DFT results

Formula  Symmetry  Case  Method  Remark  Result
ScZrRuFe  F-43m  -0.75% biaxial strain in the (001) plane  DFT (PBEsol)  -  minimum optical phonon frequency ω_min at the Γ point (imaginary modes negative) 182.2 cm-1
AlMn2B2 MAB phase  -  (001) biaxial strain, ε_∥ = +3%, ε_⊥ = 0  MACE-MPA-0 (machine-learned potential)  without LO-TO splitting  maximum zone-center phonon frequency (no LO-TO splitting) 734 cm-1